Simulation summary

PBEsol gives phosphorus at a coherent Σ3 (111)[11̄0] twin boundary in face-centered cubic rhodium (boundary loaded with 1.33 solute atoms per nm²) (remark: the same calculation in r2SCAN missed its lab check) a segregation energy from its most stable site in bulk Rh (negative if bound) (most stable site) of -0.09 eV.